First-principles data

SrHg3Ti4O12 [No. 204] / G₀W₀@r²SCAN, before the exciton / one-shot GW bandgap before subtracting the exciton binding energy 3.21 eV